Simulation summary

amorphous Ga-Zn mixed oxide with a molar Ga-to-Zn ratio of 2:1, O atom (neighbours Ga at 1.85 Å (which has 3 O), Ga at 1.97 Å (5 O), Zn at 2.06 Å (4 O), Ga at 2.17 Å (5 O); 3.34 Å from the defect) at an O vacancy (charge +1; the missing O was bonded to 2 Ga and 2 Zn; nearest metals Ga at 1.8 Å, Zn at 2.1 Å, Ga at 2.4 Å, Zn at 2.5 Å and Ga at 3.4 Å)
functional: r²SCAN
remark: a learned potential made the glass; this form is never the stable one in HSE06
atomic s spin population ρs in the PAW sphere: 0.006 electrons
α minus β p-electron population in the atom's PAW sphere: 0.050 electrons

gas-phase dissociative ionization e⁻ + Ru(CO)3(NMe3) → Ru(CO)2(NMe3)⁺ (rearranged) + CO + 2 e⁻
functional: PBE0-D3(BJ)//ωB97X-D3(BJ)
remark: not checked against measurements
thermodynamic energy threshold E_thr at 0 K: 8.01 eV